According to r2SCAN, Ni3Si [P63/mmc] has an average energy of a set of vacancies of 1.23 eV.
At the r2SCAN level, tetragonal CoMn₂ [I4/mmm] shows an average energy of a set of vacancies of 2.20 eV.
At the r2SCAN level, cubic NiSc₄Sb₄ [P4̄3m] shows an average energy of a set of vacancies of 2.20 eV.
At the r2SCAN+rVV10 level, monoclinic ZnZr₅Sb₂ [C2] shows an average energy of a set of vacancies of 2.03 eV.
According to r2SCAN, orthorhombic Pt₂Ti [Immm] has an average energy of a set of vacancies of 1.70 eV.
At the r2SCAN level, hexagonal Hf₂Y₃Ge₃ [P6₃/mcm] shows an average energy of a set of vacancies of 2.29 eV.
At the r2SCAN level, orthorhombic TaZr₂Si₂ [Cmmm] shows an average energy of a set of vacancies of 2.92 eV.